Calculated properties

formula & symmetry & theory & result \\
\hline
orthorhombic CaCoN3 & Pmma, orthorhombic & DFT (r2SCAN) & electric field gradient (EFG) Vzz at calcium nuclei -1.26 ×10²¹ V/m²; asymmetry parameter η of the Ca EFG tensor 0.95; Ca quadrupolar coupling constant CQ (absolute value) 1.25 MHz; highest zero-field quadrupole resonance frequency of the Ca nuclei 0.241 MHz; electric field gradient (EFG) Vzz at cobalt nuclei -6.34 ×10²¹ V/m²; asymmetry parameter η of the Co EFG tensor 0.44 \\
tetragonal Cr2LaO8Rb & P4/nnc, tetragonal & DFT (r2SCAN) & electric field gradient (EFG) Vzz at oxygen nuclei 3.64 ×10²¹ V/m²; asymmetry parameter η of the O EFG tensor 0.21; O quadrupolar coupling constant CQ (absolute value) 2.25 MHz; highest zero-field quadrupole resonance frequency of the O nuclei 0.670 MHz \\
Ca3PtIn3Si2 & P-62m & DFT (r2SCAN) & electric field gradient (EFG) Vzz at calcium nuclei 0.78 ×10²¹ V/m²; asymmetry parameter η of the Ca EFG tensor 0.28; Ca quadrupolar coupling constant CQ (absolute value) 0.769 MHz; highest zero-field quadrupole resonance frequency of the Ca nuclei 0.164 MHz; electric field gradient (EFG) Vzz at indium nuclei -8.85 ×10²¹ V/m²; asymmetry parameter η of the In EFG tensor 0.35 \\
monoclinic Y(CH3ON)2(HCO2)3 & C2, monoclinic & DFT (r2SCAN) & electric field gradient (EFG) Vzz at nitrogen nuclei -5.33 ×10²¹ V/m²; asymmetry parameter η of the N EFG tensor 0.25; N quadrupolar coupling constant CQ (absolute value) 2.63 MHz; highest zero-field quadrupole resonance frequency of the N nuclei 2.14 MHz; electric field gradient (EFG) Vzz at yttrium nuclei 2.48 ×10²¹ V/m²; asymmetry parameter η of the Y EFG tensor 0.74 \\
orthorhombic CuPdS2 & Pmna, orthorhombic & DFT (r2SCAN) & electric field gradient (EFG) Vzz at copper nuclei 2.51 ×10²¹ V/m²; asymmetry parameter η of the Cu EFG tensor 0.19; Cu quadrupolar coupling constant CQ (absolute value) 13.3 MHz; highest zero-field quadrupole resonance frequency of the Cu nuclei 6.71 MHz; electric field gradient (EFG) Vzz at sulfur nuclei 4.74 ×10²¹ V/m²; asymmetry parameter η of the S EFG tensor 0.26 \\
Sr2CaAsCl3 & P4/mmm & r2SCAN+rVV10 & electric field gradient (EFG) Vzz at strontium nuclei -9.91 ×10²¹ V/m²; asymmetry parameter η of the Sr EFG tensor 0.23; Sr quadrupolar coupling constant CQ (absolute value) 73.1 MHz; highest zero-field quadrupole resonance frequency of the Sr nuclei 12.1 MHz; electric field gradient (EFG) Vzz at calcium nuclei -5.62 ×10²¹ V/m²; asymmetry parameter η of the Ca EFG tensor 0.00 \\
rhombohedral AgNO3 & R-3c, rhombohedral & DFT (r2SCAN) & electric field gradient (EFG) Vzz at silver nuclei -1.11 ×10²¹ V/m²; asymmetry parameter η of the Ag EFG tensor 0.00; electric field gradient (EFG) Vzz at nitrogen nuclei -1.47 ×10²¹ V/m²; asymmetry parameter η of the N EFG tensor 0.00; N quadrupolar coupling constant CQ (absolute value) 0.724 MHz; highest zero-field quadrupole resonance frequency of the N nuclei 0.543 MHz \\
monoclinic La4PSe2Sn & P2/m, monoclinic & r2SCAN+rVV10 & electric field gradient (EFG) Vzz at tin nuclei -1.00 ×10²¹ V/m²; asymmetry parameter η of the Sn EFG tensor 0.29; electric field gradient (EFG) Vzz at phosphorus nuclei 0.72 ×10²¹ V/m²; asymmetry parameter η of the P EFG tensor 0.63 \\
monoclinic C7H10N2O6 & C2/c, monoclinic & r2SCAN+rVV10 & electric field gradient (EFG) Vzz at nitrogen nuclei -7.04 ×10²¹ V/m²; asymmetry parameter η of the N EFG tensor 0.39; N quadrupolar coupling constant CQ (absolute value) 3.48 MHz; highest zero-field quadrupole resonance frequency of the N nuclei 2.95 MHz \\
hexagonal Cu3Ni & P63/mmc, hexagonal & DFT (r2SCAN) & electric field gradient (EFG) Vzz at nickel nuclei 0.61 ×10²¹ V/m²; asymmetry parameter η of the Ni EFG tensor 0.00; Ni quadrupolar coupling constant CQ (absolute value) 2.40 MHz; highest zero-field quadrupole resonance frequency of the Ni nuclei 1.20 MHz; electric field gradient (EFG) Vzz at copper nuclei -0.65 ×10²¹ V/m²; asymmetry parameter η of the Cu EFG tensor 0.77 \\
monoclinic CrTe4Ti & C2/m, monoclinic & r2SCAN+rVV10 & electric field gradient (EFG) Vzz at chromium nuclei 1.77 ×10²¹ V/m²; asymmetry parameter η of the Cr EFG tensor 0.92; Cr quadrupolar coupling constant CQ (absolute value) 6.42 MHz; highest zero-field quadrupole resonance frequency of the Cr nuclei 3.63 MHz; electric field gradient (EFG) Vzz at titanium nuclei -2.25 ×10²¹ V/m²; asymmetry parameter η of the Ti EFG tensor 0.18 \\
LaGa5 & I4/mmm & DFT (r2SCAN) & electric field gradient (EFG) Vzz at lanthanum nuclei 1.00 ×10²¹ V/m²; asymmetry parameter η of the La EFG tensor 0.00; La quadrupolar coupling constant CQ (absolute value) 4.96 MHz; highest zero-field quadrupole resonance frequency of the La nuclei 1.06 MHz \\